Simulation summary

With r²SCAN on HSE06 geometries, we obtain for the Hf<sub>Al</sub>–Li<sub>Al</sub> center in AlN (charge +1, spin 1, about Cs symmetry, nucleus: N with 3 Al at 1.89 to 1.91 Å and 1 Li at 2.14 Å, with the most spin, mean of 2 alike) a ¹⁴N quadrupole coupling constant e²qQ/h of 5.31 MHz and a Voronoi spin population of the atom of 0.716 electrons.